At the r²SCAN+rVV10 level, bcc W(110) grown on cubic HfRu(110) shows an ideal work of separation (W_sep) of 6.07 J/m2, a shortest nearest-neighbor distance across the interface of 2.75 Å and a work function of W minus that of HfRu of 0.390 eV.
At the HSE06 + SOC level, the CdS/InAsP (P content 37.5%) heterojunction on a (110) InAs₀.₅₆₂₅P₀.₄₃₇₅ substrate (remark: this method failed a lab check: barrier for electrons) shows a barrier height for electrons going from CdS to InAs₀.₆₂₅P₀.₃₇₅ of -0.0810 eV.
At the r²SCAN level, Ag₂InGaS₄ in I4̄, No. 82 shows an optical dielectric constant calculated with r2SCAN of 6.39.
According to r²SCAN, Ga₂GeTe in I4̄2d, No. 122 has a net spin moment of 0.00 Bohr magnetons per atom.
According to r²SCAN+rVV10 with HSE06 band edges, the Tl(0001)/PtTe₂ monolayer contact (remark: this method failed a lab check: a barrier's change between two contacts, against spectra) has a φ_Bn of 0.545 eV and a φ_Bp of 0.107 eV.
According to r²SCAN+rVV10 with HSE06 band edges, cubic ZnSe(110) grown on orthorhombic Sr₂In₂O₅(100) has a barrier height for holes going from ZnSe to Sr₂In₂O₅ of 0.530 eV and a barrier height for electrons going from Sr₂In₂O₅ to ZnSe of 0.573 eV.
According to r²SCAN+rVV10, P6/mmm TiB2(10-12) on Pnnm PtO2(110) (remark: this method failed a lab check: work of separation) has an ideal work of separation (W_sep) of 5.20 J/m2.
According to r²SCAN+rVV10, hexagonal Ti₂AlC(0001) grown on cubic Sr₃SnO(100) has an ideal work of separation (W_sep) of 2.04 J/m2, a shortest nearest-neighbor distance across the interface of 2.90 Å and a work function of Ti₂AlC minus that of Sr₃SnO of 1.47 eV.
At the r²SCAN+rVV10 with HSE06 band edges level, an orthorhombic Ti₉Se₂(010) contact on orthorhombic BaBr₂(100) (remark: this method failed a lab check: a barrier's change between two metals on one substrate) shows a φ_Bn of 1.22 eV and a φ_Bp of 3.97 eV.
At the r²SCAN+rVV10 with HSE06 band edges level, perovskite YScO₃(110) grown on orthorhombic FeP₂(010) shows a barrier height for holes going from YScO₃ to FeP₂ of -2.66 eV and a barrier height for electrons going from FeP₂ to YScO₃ of 2.02 eV.
According to r²SCAN+rVV10 with HSE06 band edges, a fcc Al(111) contact on trigonal AlPO₄(0001) (remark: this method failed a lab check: a barrier's change between two metals on one substrate) has a φ_Bn of 3.28 eV and a φ_Bp of 4.56 eV.
At the r²SCAN+rVV10 level, a stack of two VCl₂ monolayers (remark: this method failed a lab check: normal stiffness) shows a layer-breathing force constant per unit area (K_z) of 45.9 GPa/nm.
According to r²SCAN+rVV10, I-42d AgInS2(110) on P42/mnm SnO2(100) has an ideal work of separation (W_sep) of 0.695 J/m2, a shortest nearest-neighbor distance across the interface of 2.12 Å and a dipole-induced potential shift at the interface of -0.393 eV.
At the r²SCAN+rVV10 with HSE06 band edges level, Pm-3m ScRh3(111) on P63mc BeO(0001)A (remark: this method failed a lab check: a barrier's change between two metals on one substrate) shows a φ_Bn of 5.50 eV and a φ_Bp of 4.10 eV.
According to r²SCAN+rVV10 with HSE06 band edges, monoclinic TaON(111) grown on rhombohedral NaHoS₂(101̄4) (remark: 4f levels left out) has a barrier height for holes going from TaON to NaHoS₂ of -1.20 eV and a barrier height for electrons going from NaHoS₂ to TaON of -1.23 eV.
At the r²SCAN+rVV10 with HSE06 band edges level, a vertical MoTe₂/GaS heterostructure of monolayers shows a barrier height for electrons going from GaS to MoTe₂ of -0.179 eV.
At the r²SCAN+rVV10 level, Fm-3m Al(100) on Cmce Ba5Sb4(100) (remark: this method failed a lab check: work of separation) shows an ideal work of separation (W_sep) of 1.17 J/m2.
According to r²SCAN, Y₃Rh₂Cu in P3̄m1, No. 164 has a net spin moment of 0.00 Bohr magnetons per atom.
At the r²SCAN+rVV10 with HSE06 band edges level, rhombohedral NaTlO₂(101̄4) grown on trigonal SiO₂(011̄1) shows a barrier height for holes going from NaTlO₂ to SiO₂ of 1.98 eV and a barrier height for electrons going from SiO₂ to NaTlO₂ of -4.05 eV.
At the r²SCAN+rVV10 with HSE06 band edges level, trigonal La₂O₃(011̄1) grown on orthorhombic AlGaN₂(100) [wurtzite (11-20)] shows a barrier height for holes going from La₂O₃ to AlGaN₂ of -1.06 eV and a barrier height for electrons going from AlGaN₂ to La₂O₃ of -0.170 eV.
At the r²SCAN+rVV10 level, rhombohedral MoB₂(101̄4) grown on rhombohedral TlBiTe₂(0001) shows a shortest nearest-neighbor distance across the interface of 2.80 Å and a dipole-induced potential shift at the interface of 1.49 eV.
According to r²SCAN+rVV10 with HSE06 band edges, pyrochlore Gd₂Ti₂O₇(100) grown on orthorhombic Si₂N₂O(110) (remark: 4f levels left out) has a barrier height for holes going from Gd₂Ti₂O₇ to Si₂N₂O of 0.385 eV and a barrier height for electrons going from Si₂N₂O to Gd₂Ti₂O₇ of -1.77 eV.
According to r²SCAN, the Ir₃Pt–amorphous ZrO₂ interface (remark: a learned potential made the glass; this method failed a lab check: effective work function on HfO₂) has an effective metal work function of 4.89 eV.
At the r²SCAN+rVV10 level, orthorhombic Cu₂GeTe₃(010) grown on fcc Au(100) shows an ideal work of separation (W_sep) of 1.12 J/m2, a shortest nearest-neighbor distance across the interface of 2.59 Å and a work function of Cu₂GeTe₃ minus that of Au of -0.464 eV.
According to r²SCAN+rVV10 with HSE06 band edges, cubic PbSe(110) grown on monoclinic InTaO₄(110) has a barrier height for holes going from PbSe to InTaO₄ of 3.34 eV and a barrier height for electrons going from InTaO₄ to PbSe of -1.71 eV.
According to HSE06 + SOC, Al0.6875Ga0.3125As0.3125P0.6875/Al0.6875Ga0.3125P on AlP(001) has a barrier height for electrons going from Al₀.₆₈₇₅Ga₀.₃₁₂₅As₀.₃₁₂₅P₀.₆₈₇₅ to Al₀.₆₈₇₅Ga₀.₃₁₂₅P of -0.0362 eV, a barrier height for holes going from Al₀.₆₈₇₅Ga₀.₃₁₂₅As₀.₃₁₂₅P₀.₆₈₇₅ to Al₀.₆₈₇₅Ga₀.₃₁₂₅P of 0.259 eV, a calculated bandgap of Al₀.₆₈₇₅Ga₀.₃₁₂₅As₀.₃₁₂₅P₀.₆₈₇₅ of 2.00 eV and a calculated bandgap of Al₀.₆₈₇₅Ga₀.₃₁₂₅P of 2.22 eV.
According to r²SCAN+rVV10 with HSE06 band edges, rhombohedral B₆As(0001) grown on hexagonal MoTe₂(0001) has a barrier height for holes going from B₆As to MoTe₂ of -1.66 eV and a barrier height for electrons going from MoTe₂ to B₆As of 0.524 eV.
At the r²SCAN+rVV10 level, P21/m TaS3(10-1) on Fm-3m Pt(110) shows an ideal work of separation (W_sep) of 1.41 J/m2, a shortest nearest-neighbor distance across the interface of 2.13 Å and a work function of TaS₃ minus that of Pt of -0.539 eV.
According to r²SCAN+rVV10, fcc Au(110) grown on rhombohedral BaSiF₆(112̄0) (remark: this method failed a lab check: work of separation) has an ideal work of separation (W_sep) of 0.377 J/m2.
At the r²SCAN+rVV10 with HSE06 band edges level, Fm-3m Ir(111) on R-3c Al2O3(0001) (remark: this method failed a lab check: a barrier's change between two metals on one substrate) shows a φ_Bn of 4.40 eV and a φ_Bp of 3.80 eV.
According to r²SCAN, Ru3Hf on amorphous Al2O3 (remark: a learned potential made the glass) has a Φ_m of the separated electrode of 4.00 eV and an unrelaxed W_sep of 2.41 J/m2.
According to r²SCAN, Cd₂Sn₂As₃N in C2, No. 5 has a bulk elastic modulus of 66 GPa.